First-principles data

Al3 Pd2 (space group P-3m1, No. 164), random substitution of palladium by aluminum, c = 6.0/100 per lattice site, or 15% relative to Pd sites only
functional: DFT-PBEsol
shortest distance from Pd to the nearest Pd: 2.86 Å
shortest distance from Pd to the nearest Al: 2.40 Å
shortest distance from Al to the nearest Al: 2.52 Å